Computed values

AuAg2AsS4 (space group P-42m) | WC (remark: doubtful) | density of states within about 0.2 eV of the Fermi energy: 0.380 states/eV per atom
TiNbRu$_{2}$ (space group P4/mmm, #123) | revTPSS | density of states within about 0.2 eV of the Fermi energy: 0.828 states/eV per atom | Fermi-surface average of v$_{F}$: 3.571 10⁵ m/s
W$_{2}$MoGeSi$_{5}$ (space group Cm, #8), biaxially strained by +1.5% in the (001) plane | DFT (LDA) (remark: doubtful) | density of states within about 0.2 eV of the Fermi energy: 0.114 states/eV per atom
MgAlCH (space group P4/mmm), +1.5% uniaxial strain along [110] | DFT-PBEsol | density of states within about 0.2 eV of the Fermi energy: 0.112 states/eV per atom | E$_{strain}$: 0.957 meV/atom | σ$_{uniaxial}$ (tensile > 0): 2.087 GPa
NbWS$_{2}$Se$_{2}$, sheet, +1% uniaxial strain along the shortest lattice vector, other dimensions fixed | DFT-PBEsol | density of states within about 0.2 eV of the Fermi energy: 0.511 states/eV per atom | E$_{strain}$: 1.057 meV/atom | in-plane uniaxial stress (+ tensile, − compressive): 1.155 N/m
In2Sb2PAs3 (space group Pmm2) | r²SCAN+rVV10 (remark: doubtful) | density of states within about 0.2 eV of the Fermi energy: 0.271 states/eV per atom
HfWTe$_{8}$ (space group P422, #89), biaxially strained by -1.5% in the (001) plane | DFT-PBE | density of states within about 0.2 eV of the Fermi energy: 0.294 states/eV per atom | E$_{strain}$: 4.005 meV/atom | direction-averaged in-plane stress σ$_{ip}$ (positive for tension): -1.468 GPa
TiW$_{3}$ (space group C2/m, #12), under uniaxial strain of +2% in the [010] direction | SCAN | density of states within about 0.2 eV of the Fermi energy: 0.688 states/eV per atom